Computed values

compound & symmetry & functional & remark & energy of mixing from PbF3 and PbCl3 in the Fm-3m structure [meV/atom] \\
\hline
Pb$_{2}$Cl$_{5}$F & I4mm & HISS & doubtful: it includes the strain energy of another functional's geometry & -6.982 \\